DFT results

## SrIn [Pmma]
r2SCAN results
mean Bader basin volume (Sr): 22.0 Å³
mean Bader basin volume (In): 44.1 Å³

## Fe9Sc2Zr [R-3m, No. 166]
r2SCAN results
mean Bader basin volume (Sc): 11.0 Å³
mean Bader basin volume (Zr): 14.9 Å³
mean Bader basin volume (Fe): 14.8 Å³